First-principles data

With DFT-HSE06, we obtain for a phosphorus vacancy near the interface of Al2O3 with the In-terminated (001) surface of InP (2.0 Å into the InP from interface 1, the upper cation-terminated (001) face of InP against Al2O3, at a site bonded to 4 In) (remark: one site in one model; one charge is only metastable; includes a wider rearrangement of the stack; this method missed its lab check; includes rebonding) a vertical level above valence band of InP (charge +2 to +1) of 1.03 eV, a relaxation energy after the vertical transition (charge +2 to +1) of 1.64 eV and a mass-weighted displacement ΔQ between the charge states (+2/+1) of 31.9 amu^½ Å.